{"compound": "bilayer of a-Al2O3 on top of a-InGaZn4O7", "system": "O atom (bonded to 4 Zn at 1.94 to 2.03 Å; 1.8 Å into the amorphous InGaZn4O7 from the interface) in a stack", "method": "HSE06", "remark": "one small model of the interface", "IAO partial charge on O in the ground state [e]": -1.36}
{"compound": "bilayer of a-HfO2 on top of a-SiO2", "system": "O atom (bonded to 1 H at 0.96 Å, 1 Si at 1.71 Å and 1 Hf at 2.24 Å; bonded to the added H; 1.8 Å into the amorphous SiO2 from the interface) at interstitial H (charge +1; 2.3 Å into the amorphous SiO2 from the interface) in a stack", "method": "HSE06", "remark": "one small model of the interface; includes a wider rearrangement of the stack; atoms move off their sites", "IAO partial charge on O in the ground state [e]": -0.78}
{"compound": "(110) silicon with HfO2 over an interlayer of SiO2", "system": "O atom (bonded to 4 Hf at 2.08 to 2.41 Å; 3.5 Å into the amorphous HfO2 from the SiO2/HfO2 interface nearest the channel's lower face) in a stack", "method": "HSE06", "remark": "one small model of the interface", "IAO partial charge on O in the ground state [e]": -0.78}
{"compound": "SiO2 on Si(110)", "system": "O atom (bonded to 2 Si at 1.61 Å with an angle of 145°; 3.5 Å from the defect's centre; 5.0 Å into the amorphous SiO2 from the interface) at an O vacancy (charge 0; 3.4 Å into the amorphous SiO2 from the interface) in a stack", "method": "HSE06", "remark": "one small model of the interface", "IAO partial charge on O in the ground state [e]": -0.93}
{"compound": "SiO2 on the polar faces of 4H-SiC (model 3)", "system": "O atom (bonded to 2 Si at 1.57 to 1.58 Å with an angle of 156°; 3.8 Å from the defect's centre; 2.8 Å into the amorphous SiO2 from the interface at the Si face (0001) of 4H-SiC) at a Si dangling bond (backed by three C) with added F (charge 0; 0.1 Å into the amorphous SiO2 from the interface at the Si face (0001) of 4H-SiC) in a stack", "method": "HSE06", "remark": "one small model of the interface", "IAO partial charge on O in the ground state [e]": -0.95}